Simulation summary

Ga4AlP2BiSb2 in Cm
functional: r²SCAN
ΔHf: -0.27 eV atom⁻¹

MgHf₄InN₂ in P6̄m2
functional: LDA
remark: doubtful: it includes the strain energy of another functional's geometry
ΔHf: -1.29 eV atom⁻¹

Au₂ZnSiS₄ in Pmn2₁
functional: HSE
remark: doubtful: it includes the strain energy of another functional's geometry
ΔHf: -0.42 eV atom⁻¹

PdCu in P4/mmm, at the lattice parameters of AuCu
functional: GGA-PBEsol
wavenumber of the lowest-lying optical phonon at the Brillouin zone centre (negative if imaginary): 145.3 1/cm

ordered LiAl₀.₅Ga₀.₅I₄ in C2, uniaxial strain ∥ [001]: -1.5%
functional: r²SCAN
maximum distance from Li to its first-shell neighbors: 2.789 Å
mean transverse normal strain: 0.367 %

BaSrCuAs2 in Cmc21
functional: HSE12s+SOC
remark: doubtful: this method may have relaxed the cell to another structure than the given one
V/N: 29.2 Å^3/atom

ordered MgBr₀.₅I₁.₅ in Pm, uniaxial strain ∥ [010]: -3%
functional: DD-r2SCANH
computed lowest direct bandgap: 5.698 eV

BeCdGe₂P₄ in I4̄
functional: LDA
V/N: 19.1 Å^3/atom

ordered In₂S₂Te₀.₅Se₀.₅ in Imm2, shear strain of +4.5% between the [010] and [001] directions
functional: GGA-PBEsol
low-frequency dielectric constant: 8.6

Mg4TeSe3 in Pm-3m, +2% biaxial strain in the (111) plane, other dimensions held
functional: GGA-PBEsol
remark: without LO-TO splitting
maximum zone-center phonon frequency (no LO-TO splitting): 254 1/cm

ordered In₀.₂₅Al₀.₇₅Sb₀.₂₅As₀.₇₅ in P3m1, (101̄0) biaxial strain, ε = +3%
functional: r²SCAN
V/N: 26.9 Å^3/atom

TaMoRu₄Rh₂ in P4/mmm
functional: r²SCAN
ΔHf: -0.23 eV atom⁻¹